Calculated properties

Within r2SCAN, an extra Ir atom in amorphous AlN (charge +3, mean over cells' lowest sites) (remark: this method missed its lab check; a learned potential made the glass; charge or spin leaves the guest in some cells) is found to have a distance from Ir to its nearest atom of 1.95 Å.